First-principles data

Task: estimate the r2SCAN+rVV10 result for Bi5Nb3O15 (Pnc2) (remark: has imaginary modes; without LO-TO splitting).
Answer: top zone-centre optical mode 925 cm-1

Q: What does r2SCAN give for hexagonal barium magnesium rhodium oxide Ba3MgRh2O9 (P6_3/mmc)?
A: The per-axis rms displacement of Ba atoms from equilibrium at 0 K is 0.037 Å, the per-axis rms displacement of Mg atoms from equilibrium at 0 K is 0.050 Å, the per-axis rms displacement of Rh atoms from equilibrium at 0 K is 0.030 Å and the per-axis rms displacement of O atoms from equilibrium at 0 K is 0.059 Å.

Task: estimate the r2SCAN+U+rVV10 result for β-K2SO4-type rubidium tetrachlorocobaltate.
Answer: highest phonon frequency ω_max 345 cm-1 and maximum ωLO(Γ) 345 cm-1

Task: estimate the r2SCAN result for hexagonal LaZn5 intermetallic (P6/mmm) (remark: without LO-TO splitting).
Answer: top zone-centre optical mode 217 cm-1

Task: estimate the r2SCAN+U result for Bi2CoAlO6 (R3) (remark: without LO-TO splitting).
Answer: top zone-centre optical mode 718 cm-1

Task: estimate the r2SCAN result for monoclinic magnesium palladium fluoride Mg2PdF8 (C2/m) (temp. 300 K).
Answer: frequency below which phonons contribute 50% of κL 59 cm-1 and frequency below which phonons contribute 90% of κL 212 cm-1

Task: estimate the r2SCAN result for huntite-type erbium aluminum borate.
Answer: electronic part of the relative permittivity (εel) 3.07, ε0 − ε∞ 6.91, index of refraction (n) 1.75, Δn 0.073, below-gap reflectance 0.075 and electronic part of the polarisability (αel) 17.4 Å³ per formula unit

Task: estimate the r2SCAN+U result for Co2(OH)3Cl (C2/m).
Answer: average volume per atom 11 Å3/atom

Task: estimate the r2SCAN+rVV10 result for monoclinic manganese tin sulfide Mn2SnS6 (C2/m) (temp. 600 K).
Answer: frequency at 50% cumulative lattice thermal conductivity for 100 nm grains 82 cm-1 and frequency at 90% cumulative lattice thermal conductivity for 100 nm grains 156 cm-1

Q: What does r2SCAN with spin–orbit coupling give for free holes in monoclinic barium zinc arsenide Ba3Zn2As4 (C2/m) (remark: The undoped crystal's own electrons and holes change the coefficient by 10 μV/K or more up to 10²⁰ per cm³ at 300 K, up to 10²⁰ at 600 K and up to 10²⁰ at 900 K, and the second set's often at heavier doping and lower temperature too. Those values, of which some even have their sign reversed, hang on the overlap, and on giving electrons and holes the same relaxation time. r2SCAN can close a real gap. HSE06 gives these bands no gap)?
A: The thermoelectric power at 300 K and a carrier density of 1e+18 cm⁻³ is -8 uV/K, the thermoelectric power at 300 K and a carrier density of 1e+19 cm⁻³ is -4 uV/K, the thermoelectric power at 300 K and a carrier density of 1e+20 cm⁻³ is 31 uV/K and the thermoelectric power at 300 K and a carrier density of 1e+21 cm⁻³ is 10 uV/K.

Q: What does r2SCAN give for orthorhombic Ba4CaMg3 intermetallic (Pmmm)?
A: The a-axis plasma energy is 3.0 eV, the b-axis plasma energy is 2.5 eV and the c-axis plasma frequency is 2.3 eV.

Task: estimate the r2SCAN+rVV10 and r2SCAN result for monoclinic Sn2TeS3 (C2/m).
Answer: centre of the most intense infrared absorption band 187 cm-1, band strength A of the most intense IR absorption 734 km/mol, combined IR intensity of all vibrational modes 2423 km/mol and ωLO,max 324 cm-1